Computed values

crystal  symmetry  method  remark  result
Nd3Ni6Ga2  Im-3m  r2SCAN  -  mean net atomic charge of Nd from Bader analysis 1.19 e; mean net atomic charge of Ni from Bader analysis -0.49 e; mean net atomic charge of Ga from Bader analysis -0.29 e
rhombohedral SrBi2TiO6  R3, rhombohedral  r2SCAN  -  energy above the convex hull 130 meV atom⁻¹; cohesive energy Ec 5.05 eV atom⁻¹; mass density 7.23 g/cm³; formation enthalpy with spin-orbit coupling -2.146 eV atom⁻¹
tetragonal LaAg8Ga4  I4/mmm, tetragonal  r2SCAN  -  bare plasma frequency ωpl 4.94 eV; RMS Fermi velocity 7.18 ×10⁵ m/s; electrical resistivity times electron MFP 15.5 ×10⁻¹⁶ Ω m²; minimum plasma frequency 4.46 eV; largest intraband plasma frequency 5.79 eV; ρλ product along the best axis 12.2 ×10⁻¹⁶ Ω m²
double perovskite LiSr2ReO6  Fm-3m  r2SCAN shifted to the HSE06 gap  -  refractive index in the long-wavelength limit 2.23; high-frequency dielectric constant 4.99; refractive index n (λ = 589 nm) 2.36; Abbe number 13; photon energy at which the direct absorption coefficient reaches 1 μm⁻¹ 3.43 eV; theoretical excess of the optical onset over the energy gap 0.36 eV
orthorhombic TiFe3Co4  Pmmm, orthorhombic  r2SCAN  -  DOS at the Fermi level 0.35 per eV per atom
orthorhombic V12MnGe3  Pmmm, orthorhombic  r2SCAN  -  G 92.6 GPa; Young's modulus 237 GPa; negative ratio of transverse to axial strain 0.28; mass density 6.98 g/cm³; bulk modulus (K) 179 GPa; AU 0.11
Ba2YAg5Se6  C2/m  r2SCAN+rVV10  -  conduction-band effective mass 0.61 m0
Pb(OH)Br  Pnma  GW (G₀W₀@r2SCAN)  -  theoretical bandgap 4.88 eV
rhombohedral Mg3Rh2Ga2  R-3m, rhombohedral  r2SCAN  -  per-atom electron population of the occupied Rh(4d) states 8.7; barycentre of the filled part of the Rh 4d band referenced to the Fermi energy -2.60 eV; per-atom electron population of the occupied Ga(4s) states 1.4; barycentre of the filled part of the Ga 4s band referenced to the Fermi energy -7.00 eV; per-atom electron population of the occupied Ga(4p) states 2.7; barycentre of the filled part of the Ga 4p band referenced to the Fermi energy -3.21 eV
rhombohedral FrCmTe2  R-3m, rhombohedral  r2SCAN+rVV10  -  mn* parallel to the (001) plane 0.47 m0; electron effective mass along the c axis 0.70 m0
orthorhombic NiPt  Pmmn, orthorhombic  r2SCAN  -  400–700 nm absorption cross section per volume of a sphere in water in the small-particle limit 13 μm²/μm³; 700–1350 nm absorption cross section per volume of a sphere in water in the small-particle limit 3.0 μm²/μm³
monoclinic La2AuGa2  C2/m, monoclinic  r2SCAN  -  atomic volume 25.4 Å3/atom
orthorhombic TaPdGe  Pnma, orthorhombic  r2SCAN  -  atomic volume 15.8 Å3/atom
monoclinic Gd(OH)Se  P21/m, monoclinic  r2SCAN  -  electron mass 10° off the a-axis 3.8 m0; me* along b 4.3 m0; effective electron mass at 10° to the ab-plane normal 8.5 m0
SrGdAgTe3  Cmcm  r2SCAN+rVV10  -  mh* (∥ c) 0.44 m0; hole eff. mass (a direction) 0.60 m0; hole effective mass along the b axis 1.2 m0
tetragonal Ni2PtIn  I4/mmm, tetragonal  r2SCAN  -  bare plasma frequency ωpl 4.45 eV; RMS Fermi velocity 3.90 ×10⁵ m/s; electrical resistivity times electron MFP 10.9 ×10⁻¹⁶ Ω m²; minimum plasma frequency 3.93 eV; largest intraband plasma frequency 5.34 eV; ρλ product along the best axis 7.64 ×10⁻¹⁶ Ω m²
rhombohedral FeTi2(PO4)3  R-3c, rhombohedral  r2SCAN+U  -  per-atom electron population of the occupied O(2p) states 5.0; oxygen 2p band centre (filled states only, valence band top at zero) -5.70 eV
monoclinic SrPb(OH)2Br2  Cm, monoclinic  r2SCAN  -  a-axis electron effective mass 0.38 m0; me* along b 0.51 m0; effective electron mass along c* 20 m0
triclinic Ca3Co2Te2O12  P1, triclinic  r2SCAN+U  -  Co spin moment magnitude (with SOC) 2.95 Bohr magnetons
triclinic Rb2Ti4H3F21  P-1, triclinic  HSE06  -  theoretical direct band gap 6.91 eV; theoretical fundamental gap including spin–orbit effects 6.90 eV
orthorhombic Fe2NiPt  Pmmm, orthorhombic  r2SCAN  -  magnetic moment at the Fe site 3.11 Bohr magnetons; magnetic moment at the Ni site 0.83 Bohr magnetons; magnetic moment at the Pt site 0.36 Bohr magnetons
Ca(NH3)2Cl2  Imma  r2SCAN+rVV10  -  C11 45.1 GPa; C12 10.6 GPa; C13 15.2 GPa; C22 29.9 GPa; C23 15.1 GPa; C33 26.3 GPa
rhombohedral Pt3RhSe8  R-3m, rhombohedral  r2SCAN+rVV10  -  unscreened Drude ħω_p 2.22 eV; lowest unscreened intraband plasma energy over electric-field directions 1.53 eV; lowest plasmon energy 0.81 eV; spectral width of the transmission window above the plasmon 0.00 eV; percentage of solar radiation absorbed by an opaque slab 56 %; fraction of daylight transmitted by a 10-nm-thick film 25 %
triclinic C8H20O4P2Se5  P-1, triclinic  r2SCAN+rVV10  -  theoretical bandgap 2.21 eV
BaPtAgBi2  P4/nmm  r2SCAN+rVV10  -  unscreened Drude ħω_p 3.55 eV; lowest unscreened intraband plasma energy over electric-field directions 2.52 eV; lowest plasmon energy 10.96 eV; percentage of solar radiation absorbed by an opaque slab 48 %; fraction of daylight transmitted by a 10-nm-thick film 33 %; hyperbolic window width 0.00 eV
rhombohedral SrHf4(AsO4)6  R-3, rhombohedral  r2SCAN shifted to the HSE06 gap  -  photon energy at which the direct absorption coefficient reaches 1 μm⁻¹ 6.85 eV; theoretical excess of the optical onset over the energy gap 0.37 eV; photon energy at which the direct absorption coefficient reaches 10 μm⁻¹ 7.19 eV; α_direct at λ = 589 nm 0.00 per μm; ideal solar cell efficiency η (thickness L = 0.5 μm, direct absorption) 0.0 %
orthorhombic TbCoSi  Pnma, orthorhombic  r2SCAN  -  atomic volume 16.7 Å3/atom
rhombohedral Cs2Rb2BeSb2  R-3m, rhombohedral  r2SCAN+rVV10  -  per-atom electron population of the occupied Sb(5p) states 4.4; antimony 5p band centre (filled states only, valence band top at zero) -0.70 eV
monoclinic Sr3La4Se8  C2/m, monoclinic  r2SCAN+rVV10  -  bare plasma frequency ωpl 2.90 eV; RMS Fermi velocity 5.78 ×10⁵ m/s; electrical resistivity times electron MFP 34.2 ×10⁻¹⁶ Ω m²; minimum plasma frequency 2.61 eV; largest intraband plasma frequency 3.10 eV; ρλ product along the best axis 30.2 ×10⁻¹⁶ Ω m²
monoclinic Ti8CN2  C2/m, monoclinic  r2SCAN  metallic, and in good metals electrons carry most of the heat  bulk-to-shear modulus ratio 1.97; longitudinal wave speed cL 7.60 km/s; sound velocity vT (shear mode) 4.18 km/s; average sound velocity 4.66 km/s; θ_Debye 581 K; minimum lattice thermal conductivity 1.6 W/mK
monoclinic CsBaCr3F12  C2/c, monoclinic  r2SCAN+U shifted to the HSE06 gap  -  photon energy at which the direct absorption coefficient reaches 1 μm⁻¹ 5.59 eV; theoretical excess of the optical onset over the energy gap 0.59 eV; photon energy at which the direct absorption coefficient reaches 10 μm⁻¹ 8.12 eV; α_direct at λ = 589 nm 0.00 per μm; ideal solar cell efficiency η (thickness L = 0.5 μm, direct absorption) 0.0 %
tetragonal CePdAl3  -  r2SCAN  -  per-atom electron population of the occupied Al(3p) states 2.1; barycentre of the filled part of the Al 3p band referenced to the Fermi energy -2.71 eV